| crystal | system | method | remark | result |
|---|---|---|---|---|
| α-cristobalite SiO2(101) with 4.9 single silanols per nm² | band of the Hf-O stretch of OH bonded to Hf (mixed with the bend of OH bonded to Hf; the 2nd highest in wavenumber of 3 such; one mode per cell) at the reacting site before the step Hf-O-H* + SiCl4 → Hf-O-SiCl3* + HCl (earlier: HfCl4 binds at O-H and loses Cl as HCl, then H2O replaces the grafted group's Cl with OH, releasing HCl (three times)), 1.6 nm² cell | DFT (PBEsol) | - | mean length of the bonds involved in the stretch 1.989 Å |
| otherwise H-terminated Si(001)-2×1 | band of the Si-H stretch of SiH bonded to Ge and two Si (one mode per cell) at the reacting site after the step Cl* + H* → HCl(g) (with one atom from each of two neighbouring top atoms that aren't dimerised (SiH-Cl and GeH-H); each site atom also has an outer H), 2.4 nm² surface cell | r2SCAN+rVV10 | the product may have lower forms | mean length of the bonds involved in the stretch 1.492 Å; bond-projected interatomic force constant in Cartesian coordinates 16.2 eV/Å² |
| β-Si3N4(0001) with 6.0 NH2 and 6.0 NH per nm² | band of the symmetric N-H stretch of weakly hydrogen-bonded NH2 bonded to Si (5 modes per cell) at the reacting site before the step N-H* + Hf(NEtMe)4 → N-Hf(NEtMe)3* + HNEtMe, 1.5 nm² cell | rev-vdW-DF2 | - | mean length of the bonds involved in the stretch 1.021 Å |